[r2SCAN shifted to the HSE06 gap] BaZrMoN4 in P21/m, #11: refractive index in the long-wavelength limit = 2.53, electronic contribution to the dielectric constant = 6.42, refractive index at 589 nm = 2.70, long-wavelength refractive-index anisotropy = 0.241, 589 nm birefringence = 0.260, direct absorption onset at α = 1 μm⁻¹ = 2.71 eV
[r2SCAN shifted to the HSE06 gap] triplite LiCu(SO4)F: refractive index in the long-wavelength limit = 1.64, electronic contribution to the dielectric constant = 2.70, refractive index at 589 nm = 1.67, long-wavelength refractive-index anisotropy = 0.150, 589 nm birefringence = 0.177, Abbe no. = 38
[r2SCAN shifted to the HSE06 gap+SOC] TlIrCl6 in R-3m, #166: refractive index in the long-wavelength limit = 2.17, electronic contribution to the dielectric constant = 4.69, refractive index at 589 nm = 1.79, long-wavelength refractive-index anisotropy = 0.745, 589 nm birefringence = 0.010, direct absorption onset at α = 1 μm⁻¹ = 1.80 eV
[r2SCAN+U shifted to the HSE06 gap] Ni5HfO4(BO3)2 in Pnma, #62: refractive index in the long-wavelength limit = 1.94, electronic contribution to the dielectric constant = 3.78, refractive index at 589 nm = 1.98, long-wavelength refractive-index anisotropy = 0.045, 589 nm birefringence = 0.050, Abbe no. = 40
[r2SCAN+rVV10 shifted to the HSE06 gap] K2ZrS3 in Cmcm: refractive index in the long-wavelength limit = 2.11, electronic contribution to the dielectric constant = 4.47, refractive index at 589 nm = 2.26, long-wavelength refractive-index anisotropy = 0.145, 589 nm birefringence = 0.271, direct absorption onset at α = 1 μm⁻¹ = 2.56 eV
[r2SCAN shifted to the HSE06 gap] TlAlF4 in P4/mmm, #123: refractive index in the long-wavelength limit = 1.67, electronic contribution to the dielectric constant = 2.79, refractive index at 589 nm = 1.70, long-wavelength refractive-index anisotropy = 0.058, 589 nm birefringence = 0.067, Abbe no. = 36
[r2SCAN shifted to the HSE06 gap] Sr5V3O13 in P63/m, #176: refractive index in the long-wavelength limit = 1.84, electronic contribution to the dielectric constant = 3.37, refractive index at 589 nm = 1.87, long-wavelength refractive-index anisotropy = 0.009, 589 nm birefringence = 0.012, Abbe no. = 33
[r2SCAN shifted to the HSE06 gap] K3RuO3 in Cmcm, #63: refractive index in the long-wavelength limit = 1.84, electronic contribution to the dielectric constant = 3.39, refractive index at 589 nm = 1.92, long-wavelength refractive-index anisotropy = 0.102, 589 nm birefringence = 0.135, direct absorption onset at α = 1 μm⁻¹ = 2.54 eV
[r2SCAN shifted to the HSE06 gap] CsDy2Cu3S5 in Cmcm, #63: refractive index in the long-wavelength limit = 2.57, electronic contribution to the dielectric constant = 6.61, refractive index at 589 nm = 2.80, long-wavelength refractive-index anisotropy = 0.056, 589 nm birefringence = 0.090, direct absorption onset at α = 1 μm⁻¹ = 2.76 eV
[r2SCAN shifted to the HSE06 gap] Ba4Ir3TaO12 in R-3m, #166: refractive index in the long-wavelength limit = 2.59, electronic contribution to the dielectric constant = 6.69, refractive index at 589 nm = 3.06, long-wavelength refractive-index anisotropy = 0.835, 589 nm birefringence = 2.268, direct absorption onset at α = 1 μm⁻¹ = 1.71 eV
[r2SCAN+rVV10 shifted to the HSE06 gap] Na3LaNp2Se6 in C2/m, #12: refractive index in the long-wavelength limit = 2.48, electronic contribution to the dielectric constant = 6.17, refractive index at 589 nm = 2.96, long-wavelength refractive-index anisotropy = 0.337, 589 nm birefringence = 0.819, direct absorption onset at α = 1 μm⁻¹ = 1.93 eV
[r2SCAN shifted to the HSE06 gap] V2O3(SeO3)2 in P21/c, #14: refractive index in the long-wavelength limit = 2.14, electronic contribution to the dielectric constant = 4.59, refractive index at 589 nm = 2.25, long-wavelength refractive-index anisotropy = 0.199, 589 nm birefringence = 0.276, Abbe no. = 13
[r2SCAN+rVV10 shifted to the HSE06 gap] Rb2Zn2Se2S in C2/m, #12: refractive index in the long-wavelength limit = 2.16, electronic contribution to the dielectric constant = 4.69, refractive index at 589 nm = 2.28, long-wavelength refractive-index anisotropy = 0.074, 589 nm birefringence = 0.106, Abbe no. = 13
[r2SCAN+rVV10 shifted to the HSE06 gap] Rb2In2As2O in C2/m, #12: refractive index in the long-wavelength limit = 2.62, electronic contribution to the dielectric constant = 6.84, refractive index at 589 nm = 3.03, long-wavelength refractive-index anisotropy = 0.440, 589 nm birefringence = 0.729, direct absorption onset at α = 1 μm⁻¹ = 1.64 eV
[r2SCAN+rVV10 shifted to the HSE06 gap] C21H12OS2 in P2/c, #13: refractive index in the long-wavelength limit = 2.14, electronic contribution to the dielectric constant = 4.57, refractive index at 589 nm = 2.15, long-wavelength refractive-index anisotropy = 0.962, 589 nm birefringence = 0.950, direct absorption onset at α = 1 μm⁻¹ = 1.53 eV
[r2SCAN+rVV10 shifted to the HSE06 gap] C13H17BrO3 in P21, #4: refractive index in the long-wavelength limit = 1.74, electronic contribution to the dielectric constant = 3.03, refractive index at 589 nm = 1.79, long-wavelength refractive-index anisotropy = 0.329, 589 nm birefringence = 0.404, Abbe no. = 19
[r2SCAN+rVV10 shifted to the HSE06 gap] Na2CdGe2Se6 in Cc, #9: refractive index in the long-wavelength limit = 2.38, electronic contribution to the dielectric constant = 5.66, refractive index at 589 nm = 2.57, long-wavelength refractive-index anisotropy = 0.042, 589 nm birefringence = 0.049, direct absorption onset at α = 1 μm⁻¹ = 2.59 eV
[r2SCAN shifted to the HSE06 gap] Na3Eu(CO3)3 in Ama2: refractive index in the long-wavelength limit = 1.63, electronic contribution to the dielectric constant = 2.66, refractive index at 589 nm = 1.69, long-wavelength refractive-index anisotropy = 0.089, 589 nm birefringence = 0.127, Abbe no. = 8.1
[r2SCAN+rVV10 shifted to the HSE06 gap] AuTeBr8 in P-1: refractive index in the long-wavelength limit = 2.42, electronic contribution to the dielectric constant = 5.85, refractive index at 589 nm = 2.78, long-wavelength refractive-index anisotropy = 0.321, 589 nm birefringence = 0.550, direct absorption onset at α = 1 μm⁻¹ = 1.84 eV
[r2SCAN+rVV10 shifted to the HSE06 gap] CaGd2Te4 in P2/m, #10: refractive index in the long-wavelength limit = 2.77, electronic contribution to the dielectric constant = 7.68, refractive index at 589 nm = 3.40, long-wavelength refractive-index anisotropy = 0.168, 589 nm birefringence = 0.486, direct absorption onset at α = 1 μm⁻¹ = 2.08 eV
[r2SCAN+rVV10 shifted to the HSE06 gap] NaCu2PaCl8 in P-1, #2: refractive index in the long-wavelength limit = 1.94, electronic contribution to the dielectric constant = 3.78, long-wavelength refractive-index anisotropy = 0.358, 589 nm birefringence = 1.163, direct absorption onset at α = 1 μm⁻¹ = 1.94 eV, calculated offset of the absorption onset above the band gap = 0.01 eV
[r2SCAN shifted to the HSE06 gap] CsGaSn2F8 in P-1, #2: refractive index in the long-wavelength limit = 1.67, electronic contribution to the dielectric constant = 2.80, refractive index at 589 nm = 1.72, long-wavelength refractive-index anisotropy = 0.210, 589 nm birefringence = 0.273, Abbe no. = 19
[r2SCAN+rVV10 shifted to the HSE06 gap] Sn3Se2Cl2 in C2/m, #12: refractive index in the long-wavelength limit = 3.13, electronic contribution to the dielectric constant = 9.80, refractive index at 589 nm = 4.01, long-wavelength refractive-index anisotropy = 0.760, 589 nm birefringence = 1.728, direct absorption onset at α = 1 μm⁻¹ = 1.50 eV
[r2SCAN shifted to the HSE06 gap+SOC] Na2TlYBr6 in R3, #146: refractive index in the long-wavelength limit = 1.85, electronic contribution to the dielectric constant = 3.42, refractive index at 589 nm = 1.90, long-wavelength refractive-index anisotropy = 0.014, 589 nm birefringence = 0.015, Abbe no. = 22
[r2SCAN+rVV10 shifted to the HSE06 gap] Rb3La3NpS8 in R-3m, #166: refractive index in the long-wavelength limit = 2.00, electronic contribution to the dielectric constant = 4.02, refractive index at 589 nm = 2.07, long-wavelength refractive-index anisotropy = 0.128, 589 nm birefringence = 0.148, Abbe no. = 22
[r2SCAN+rVV10 shifted to the HSE06 gap] C14H11ClN4O2S in P-1, #2: refractive index in the long-wavelength limit = 1.88, electronic contribution to the dielectric constant = 3.53, refractive index at 589 nm = 1.96, long-wavelength refractive-index anisotropy = 0.172, 589 nm birefringence = 0.216, Abbe no. = 13
[r2SCAN+rVV10 shifted to the HSE06 gap] CuBe2GaTe4 in I-42m, #121: refractive index in the long-wavelength limit = 2.85, electronic contribution to the dielectric constant = 8.10, refractive index at 589 nm = 3.19, long-wavelength refractive-index anisotropy = 0.003, 589 nm birefringence = 0.043, direct absorption onset at α = 1 μm⁻¹ = 2.36 eV
[r2SCAN+rVV10 shifted to the HSE06 gap] SrMgCdBr6 in P-31c: refractive index in the long-wavelength limit = 1.85, electronic contribution to the dielectric constant = 3.41, refractive index at 589 nm = 1.89, long-wavelength refractive-index anisotropy = 0.016, 589 nm birefringence = 0.018, Abbe no. = 31
[r2SCAN shifted to the HSE06 gap+SOC] Ti2Pd2InBi in I-42d, #122: refractive index in the long-wavelength limit = 4.90, electronic contribution to the dielectric constant = 24.0, refractive index at 589 nm = 4.17, long-wavelength refractive-index anisotropy = 0.022, 589 nm birefringence = 0.133, direct absorption onset at α = 1 μm⁻¹ = 0.96 eV
[r2SCAN shifted to the HSE06 gap] Nd3FeGaSe7 in P63: refractive index in the long-wavelength limit = 2.59, electronic contribution to the dielectric constant = 6.72, refractive index at 589 nm = 2.75, long-wavelength refractive-index anisotropy = 0.035, 589 nm birefringence = 0.059, direct absorption onset at α = 1 μm⁻¹ = 2.60 eV
[r2SCAN shifted to the HSE06 gap] Ca2AgCuF8 in P-1, #2: refractive index in the long-wavelength limit = 1.57, electronic contribution to the dielectric constant = 2.46, refractive index at 589 nm = 1.59, long-wavelength refractive-index anisotropy = 0.146, 589 nm birefringence = 0.168, Abbe no. = 30
[r2SCAN+rVV10 shifted to the HSE06 gap] C20H16ClNO in P-1: refractive index in the long-wavelength limit = 1.85, electronic contribution to the dielectric constant = 3.43, refractive index at 589 nm = 1.92, long-wavelength refractive-index anisotropy = 0.262, 589 nm birefringence = 0.301, direct absorption onset at α = 1 μm⁻¹ = 2.73 eV